| formula | system | theory | remark | barrier to reach the tetragonal phase [meV per formula unit] |
|---|---|---|---|---|
| HfO₂ (Pca2₁) doped with Si at 9.38% of the cation sublattice | fully relaxed, one Hf₂₉Si₃O₆₄ SQS, uniform switching through the tetragonal P4_2/nmc structure | r2SCAN+rVV10 | not checked against measurements; the polar phase is strongly distorted; the tetragonal structure is distorted; the reversed state isn't stable | 3.3 |